Simulation summary

crystal	symmetry	functional	remark	B_0 [GPa]	experimental value
hcp Ni	P63/mmc	EAM (force field)	-	176	Ni (fcc, Fm-3m): bulk modulus 176 GPa (commercial purity)
half-Heusler YbNiSb	-	DFT (PBEsol)	-	81	-
SnSi7C8	R3m	PET-OMAD-S (machine-learned potential)	-	199	-
MnFeCo	P3m1, #156	MACE-MPA-0 (machine-learned potential)	-	124	-
ZrHf5C6	C2/m, #12	MACE-MPA-0 (machine-learned potential)	-	284	-
Li2SeO3	Cc	DFT-LDA	-	60	-
YScAlN3	Cm, #8	PET-OMAD-S (machine-learned potential)	-	194	-
TaW	Pm-3m, #221	DFT-LDA	-	281	-
SnSi2C3	P6_3mc, #186	r2SCAN meta-GGA	-	188	-
AlCu2InO4	P-3m1, #164	MACE-MPA-0 (machine-learned potential)	-	130	-
Li2TaSbO6	P4/m	DFT (PBE)	-	152	-
Mn4P	Pm-3m, #221	DFT (PBE)	not the ground state	76	-